formula, symmetry, case, method, remark, result
cubic BaSrScFeO6, #216, -, r²SCAN+rVV10, not the ground state, atomic volume 12 Å³/atom
Na3CrI6, P-31c, -, r²SCAN+rVV10, doubtful: it includes the strain energy of another functional's geometry, heat of formation -1.3 eV atom⁻¹
monoclinic intermetallic NiAg4Cu3, #12, lattice fixed to that of Ag4PtCu3, r2SCAN meta-GGA, -, ⟨dNN⟩ 2.731 Å; avg. NN distance at the Ni site (12 neighbors) 2.769 Å
orthorhombic Y2ScAlN4 (yttrium scandium aluminum nitride), #47, -, r2SCAN meta-GGA, -, hole effective mass (harmonic mean over directions) 0.365 mₑ
Ba2TlNbO6, R-3, -, GGA-PBEsol, -, length of lattice vector a 5.948 Å; lattice parameter c 14.42 Å; mass per unit volume 7.531 g cm⁻³; ⟨dNN⟩ 2.155 Å
tetragonal MnBiO4 (manganese bismuth oxide), #141, parallel spin alignment, LDA+U, -, magnetic moment per atom 0.3 Bohr magnetons per atom
rhombohedral Ba3Cr2O8 (barium chromium oxide), #166, +0.75% isotropic strain within the (10-10) plane, GGA-PBEsol, -, magnetic moment per atom 0.2 Bohr magnetons per atom
orthorhombic intermetallic Au3Cu, #59, -, MACE-MPA-0 (machine-learned potential), -, compression modulus 137 GPa
rhombohedral Pd3AgSn2Sb6 (palladium silver tin antimonide), #148, -, MACE-MPA-0 (machine-learned potential), without LO-TO splitting, maximum zone-center phonon frequency (no LO-TO splitting) 173 cm-1
orthorhombic CaAu5Si2 (calcium gold silicide), #71, under uniaxial strain of -0.5% in the [010] direction, r2SCAN meta-GGA, -, maximum first-shell Ca–neighbour separation r_max 3.857 Å; average strain perpendicular to the loading direction 0.206 %
Ti2Sn3S5Se5, Cm, +4.5% biaxial strain in the (001) plane, PET-OMat-S+D3(BJ) (machine-learned potential), -, strain energy 30.58 meV/atom; ⟨σ∥⟩ (tension positive) 4.667 GPa
trigonal Ga2Al2Se3S, #156, at a pressure of 2 GPa, HSE06@PBE, -, calculated band gap 1.5 eV
triclinic PdPt3Si4 (palladium platinum silicide), #2, under uniaxial strain of -3% in the [100] direction, HSE06 hybrid DFT, -, calculated band gap 0.0 eV
tetragonal intermetallic Ni9InSn2, #123, -, PET-OMat-S (machine-learned potential), without LO-TO splitting, maximum zone-center phonon frequency (no LO-TO splitting) 249 cm-1
trigonal Cd2PbSe2Te, #156, lattice fixed to that of Cd2HgSe2Te, r2SCAN meta-GGA, -, threshold energy for strong absorption (10 per micrometer) 2.070 eV; power reflection coefficient at 589 nm 29.07 %; optical constant n at 589 nm 3.255; imaginary refractive index (589 nm) 0.502; optical constant n at 193 nm 1.451; imaginary refractive index (193 nm) 1.688
Rh3Zn2As, P-3m1, -, r²SCAN-L, -, heat of formation -0.4 eV atom⁻¹